## interstitial oxygen in amorphous indium gallium oxide (In:Ga = 1:5), at a site where it relaxes in charge state 0 to a peroxide ion, with O–Ga bonds of 1.91 and 2.07 Å on one O and 1.98 and 2.29 Å on the other
HSE06 results
remark: a learned potential made the glass; not checked against measurements, and a related check on crystals missed; the RPA puts such levels lower in energy; one site in one model
E_c − ε(0/-2): 1.13 eV

## nitrogen-on-oxygen substitutional defect in InGaZnO4 (amorphous, 3 K/ps cooling), on a threefold-coordinated O site with In neighbors at 2.06, 2.09 and 2.10 Å in the pristine host
r2SCAN results
remark: a learned potential made the glass; not checked against measurements, and a related check on crystals missed; a single hole may be bound too weakly; one site in one model
E_c − ε(+1/0): 1.10 eV
E_c − ε(0/-1): 0.13 eV
ε(+1/0) − E_v: 0.45 eV
ε(0/-1) − E_v: 1.43 eV

## interstitial hydrogen in amorphous gallium zinc oxide (Ga:Zn = 1:5), mean across sites
HSE06 (relaxed in HSE06) results
remark: a learned potential made the glass; not checked against measurements; the RPA puts such levels lower in energy; some of its traps are shallow in r2SCAN, and may ionise in a larger cell
E_c − ε(+1/-1): -0.44 eV
(+1/-1) charge transition level below the conduction band minimum, after any downhill hop in each charge state: -0.43 eV

## substitutional N at the O site in a-InGaZnO with In:Ga:Zn = 3:1:2, at an O site originally bonded to Zn at 1.94 Å, Ga at 1.95 Å, Zn at 2.06 Å, In at 2.24 Å
HISS results
remark: a learned potential made the glass; not checked against measurements, and a related check on crystals missed; a single hole may be bound too weakly; one site in one model; may include the glass's own relaxation
E_c − ε(+1/0): 0.62 eV
E_c − ε(0/-1): 1.72 eV
ε(+1/0) − E_v: 2.35 eV
ε(0/-1) − E_v: 1.25 eV

## amorphous indium gallium zinc oxide (In:Ga:Zn = 4:1:1 in atomic ratio) with interstitial hydrogen, mean over samples
r2SCAN results
remark: a learned potential made the glass; not checked against measurements; the RPA puts such levels lower in energy; some of its traps are shallow in r2SCAN, and may ionise in a larger cell
trap depth below E_C of the (+1/-1) level, with the energetically preferred site taken for each charge: -0.97 eV

## one N atom replacing one O atom in amorphous In-Ga oxide (In:Ga atomic ratio 3:1), at the oxygen site bound to gallium at 1.84 and 1.88 Å and to indium at 2.18 Å before defect formation
HSE06 (relaxed in HSE06) results
remark: a learned potential made the glass; not checked against measurements, and a related check on crystals missed; one site in one model
E_c − ε(+1/0): 0.32 eV
E_c − ε(0/-1): 0.63 eV
ε(+1/-1) − E_v: 1.83 eV
ε(+1/0) − E_v: 1.99 eV
ε(0/-1) − E_v: 1.68 eV

## one N atom replacing one O atom in amorphous Ga-Zn oxide (Ga:Zn atomic ratio 2:1), on a threefold-coordinated O site with Ga neighbors at 1.87, 1.90 and 1.94 Å in the pristine host
HISS results
remark: a learned potential made the glass; not checked against measurements, and a related check on crystals missed; one site in one model
E_c − ε(+1/-1): 2.23 eV
ε(+1/-1) − E_v: 2.01 eV

## amorphous indium gallium zinc oxide (In:Ga:Zn = 2:3:1 in atomic ratio) with interstitial oxygen, at a site where it relaxes in charge state 0 to a peroxide ion, with O–In bonds of 2.16 and 2.26 Å on one O and 2.16 and 2.24 Å on the other
HISS results
remark: a learned potential made the glass; not checked against measurements, and a related check on crystals missed; a single hole may be bound too weakly; one site in one model
E_c − ε(0/-1): 1.65 eV
E_c − ε(-1/-2): 2.02 eV
ε(0/-1) − E_v: 2.00 eV
ε(-1/-2) − E_v: 1.64 eV

## F on O's site in amorphous In-Ga-Zn oxide (In:Ga:Zn = 1:4:1), at an O site originally bonded to Ga at 1.83 Å, Ga at 1.92 Å, Ga at 2.15 Å
DD-PBE0 results
remark: a learned potential made the glass; not checked against measurements; one site in one model
E_c − ε(+1/-1): 0.07 eV

## substitutional N at the O site in a-InGaZnO with In:Ga:Zn = 2:1:2, mean across sites
HISS results
remark: a learned potential made the glass; not checked against measurements, and a related check on crystals missed; a single hole may be bound too weakly
E_c − ε(+1/0): 1.11 eV
E_c − ε(0/-1): 1.06 eV
ε(+1/0) − E_v: 2.12 eV
ε(0/-1) − E_v: 2.16 eV

## substitutional F at the O site in a-InGaZnO with In:Ga:Zn = 3:2:1, at the oxygen site bound to gallium at 1.85 and 1.88 Å and to indium at 2.20 Å before defect formation
HSE06 results
remark: a learned potential made the glass; not checked against measurements; one site in one model
E_c − ε(+1/-1): -1.13 eV

## one N atom replacing one O atom in amorphous Ga-Zn oxide (Ga:Zn atomic ratio 5:1), on a threefold-coordinated O site with Ga neighbors at 1.83, 1.84 and 1.92 Å in the pristine host
r2SCAN results
remark: a learned potential made the glass; not checked against measurements, and a related check on crystals missed; a single hole may be bound too weakly; one site in one model
E_c − ε(+1/0): 1.84 eV
E_c − ε(0/-1): 1.61 eV
ε(+1/0) − E_v: 0.31 eV
ε(0/-1) − E_v: 0.54 eV

## one N atom replacing one O atom in amorphous In-Ga oxide (In:Ga atomic ratio 1:1), at the oxygen site bound to gallium at 1.88 and 1.93 Å and to indium at 2.17 Å before defect formation
DD-PBE0 results
remark: a learned potential made the glass; not checked against measurements, and a related check on crystals missed; a single hole may be bound too weakly; one site in one model
E_c − ε(+1/0): 0.79 eV
E_c − ε(0/-1): 1.22 eV
ε(+1/0) − E_v: 2.98 eV
ε(0/-1) − E_v: 2.55 eV

## amorphous indium gallium zinc oxide (In:Ga:Zn = 2:1:1 in atomic ratio) with interstitial oxygen, at a site where it rests at charge 0 as a peroxide ion, with O bonded to In at 2.25 Å, In at 2.30 Å, In at 2.63 Å, and O bonded to In at 2.18 Å, In at 2.29 Å, In at 2.30 Å
HSE06 results
remark: a learned potential made the glass; not checked against measurements, and a related check on crystals missed; the RPA puts such levels lower in energy; one site in one model; includes a lasting rearrangement of the glass
E_c − ε(0/-2): 1.03 eV

## N on O's site in amorphous In-Ga-Zn oxide (In:Ga:Zn = 10:1:1), at an O site originally bonded to In at 2.09 Å, In at 2.15 Å, In at 2.26 Å, In at 2.42 Å
HSE06 (relaxed in HSE06) results
remark: a learned potential made the glass; not checked against measurements, and a related check on crystals missed; one site in one model
E_c − ε(0/-1): 0.69 eV
ε(0/-1) − E_v: 1.40 eV

## oxygen vacancy in amorphous mixed In–Zn oxide, metal ratio In:Zn = 1:5, mean over samples
HSE06 (relaxed in HSE06) results
remark: a learned potential made the glass; not checked against measurements; the RPA puts such levels lower in energy; some of its traps are shallow in r2SCAN, and may ionise in a larger cell
trap depth below E_C of the (+2/0) level, with the energetically preferred site taken for each charge: -0.31 eV